CuAuRb2Se2 (No. 12), uniaxial ε_[100] = +2%, ε⊥ = 0 by PET-MAD-S 1.6 (machine-learned potential) -> E(ε) − E(0) 1.402 meV atom⁻¹, uniaxial tensile stress (negative in compression) 0.633 GPa
HgCdMg2Se4 (No. 6), +1% equibiaxial strain in (100) by MACE-MPA-0 (machine-learned potential) -> E(ε) − E(0) 0.989 meV atom⁻¹, average of the two in-plane principal stresses (tension taken as positive) 0.519 GPa
ordered Ge0.25Si0.75 (No. 59), +3% equibiaxial strain in (001) by LDA -> E(ε) − E(0) 17.42 meV atom⁻¹, average of the two in-plane principal stresses (tension taken as positive) 4.358 GPa
ZnMg3CdS2Te3 (No. 8), -2.4% equibiaxial strain in (001) by r²SCAN -> E(ε) − E(0) 6.466 meV atom⁻¹, average of the two in-plane principal stresses (tension taken as positive) -1.538 GPa
rutile SnO2 (P42/mnm), -3% biaxial strain in the (110) plane, other dimensions held by PET-OMat-S+D3(BJ) (machine-learned potential) -> E(ε) − E(0) 39.05 meV atom⁻¹, average of the two in-plane principal stresses (tension taken as positive) -18.15 GPa
Al3In2PAs4 (No. 119), shear strain of +3.6% between the [001] and [100] directions by LDA -> E(ε) − E(0) 4.542 meV atom⁻¹, stress in shear 1.700 GPa
Mg3BN3 (No. 123), -2% equibiaxial strain in (001) by rVV10 -> E(ε) − E(0) 8.307 meV atom⁻¹, average of the two in-plane principal stresses (tension taken as positive) -6.056 GPa
Bi2OS2 (No. 72), shear strain of +1.5% between the [100] and [001] directions by r²SCAN -> E(ε) − E(0) -0.226 meV atom⁻¹, stress in shear -0.032 GPa
CaSrNI (No. 164), (0001) in-plane biaxial strain of -1.5%, no out-of-plane cell relaxation by r²SCAN+SOC -> E(ε) − E(0) 4.851 meV atom⁻¹, average of the two in-plane principal stresses (tension taken as positive) -2.155 GPa
alpha-Zn2V2O7 (C2/c), +3% biaxial strain in the (001) plane by PBEsol -> E(ε) − E(0) 7.238 meV atom⁻¹, average of the two in-plane principal stresses (tension taken as positive) 2.960 GPa
Al5Ga2As2Sb5 (No. 160), uniaxial ε_[0001] = +2.4%, ε⊥ = 0 by PBEsol -> E(ε) − E(0) 5.356 meV atom⁻¹, uniaxial tensile stress (negative in compression) 2.595 GPa
CuCsSe (No. 63), ε_[100] = -2.4%, uniaxial by PBEsol -> E(ε) − E(0) 1.128 meV atom⁻¹, uniaxial tensile stress (negative in compression) -0.420 GPa
GaCoBa2 (No. 160), ε_[11-20] = -0.5%, uniaxial by PET-OMat-S (machine-learned potential) -> E(ε) − E(0) 0.048 meV atom⁻¹, uniaxial tensile stress (negative in compression) -0.098 GPa
Al5C3N (No. 186), ε_[11-20] = +0.5%, uniaxial by PBEsol -> E(ε) − E(0) 0.250 meV atom⁻¹, uniaxial tensile stress (negative in compression) 1.409 GPa
Al3As2Sb (No. 156), +2% equibiaxial strain in (0001) by PBEsol+D3 -> E(ε) − E(0) 8.728 meV atom⁻¹, average of the two in-plane principal stresses (tension taken as positive) 2.651 GPa
Al2Se3 (No. 9), -1% equibiaxial strain in (001) by r²SCAN -> E(ε) − E(0) 1.127 meV atom⁻¹, average of the two in-plane principal stresses (tension taken as positive) -0.735 GPa
AlIr2ZrY (No. 119), ε_[001] = -2.4%, uniaxial by PET-OMat-S (machine-learned potential) -> E(ε) − E(0) 4.080 meV atom⁻¹, uniaxial tensile stress (negative in compression) -2.680 GPa
Sn2S3Se (P-1), +1.6% biaxial strain in the (100) plane, other dimensions held by r²SCAN+D3(BJ) -> E(ε) − E(0) 5.910 meV atom⁻¹, average of the two in-plane principal stresses (tension taken as positive) 2.356 GPa
AlGaSeS (No. 156), -1% equibiaxial strain in (0001) by rev-vdW-DF2 -> E(ε) − E(0) 1.892 meV atom⁻¹, average of the two in-plane principal stresses (tension taken as positive) -1.213 GPa
RbCs2AsF6 (No. 225), ε_[110] = +0.8%, uniaxial by PBEsol -> E(ε) − E(0) 0.078 meV atom⁻¹, uniaxial tensile stress (negative in compression) 0.152 GPa
NbLaO4 (No. 88), -0.8% equibiaxial strain in (001) by TM -> E(ε) − E(0) 1.625 meV atom⁻¹, average of the two in-plane principal stresses (tension taken as positive) -2.060 GPa
Rb2TeO2F4 (No. 87), ε_[001] = -2.4%, uniaxial by MS-PBEl -> E(ε) − E(0) 0.930 meV atom⁻¹, uniaxial tensile stress (negative in compression) -0.374 GPa
W2TiSiC4 (P3m1), +1% biaxial strain in the (0001) plane by PET-MAD-S 1.6 (machine-learned potential) -> E(ε) − E(0) 1.725 meV atom⁻¹, average of the two in-plane principal stresses (tension taken as positive) 2.199 GPa
Al4NP2As (No. 25), ε_[001] = +1%, uniaxial by GFN1-xTB (tight binding) -> E(ε) − E(0) 0.363 meV atom⁻¹, uniaxial tensile stress (negative in compression) 0.610 GPa